Computed values

bunsenite (nickel monoxide), +1.6% biaxial strain in the (001) plane, other dimensions held by DFT (PBEsol) (remark: not the ground state) => density of states within about 0.2 eV of the Fermi level 0.856 states/eV per atom, mean Fermi velocity 3.433 10⁵ m/s, spin polarisation near the Fermi level -18.48 %, largest spin moment on one atom 1.079 μB; vs measured: unstrained NiO (Fm-3m): ordered moment = 1.77 μB (for Ni)